First-principles data

Task: estimate the r²SCAN result for AgInTe2 (space group P21).
Answer: avg. distance from Te to its 4 NNs 2.814 Å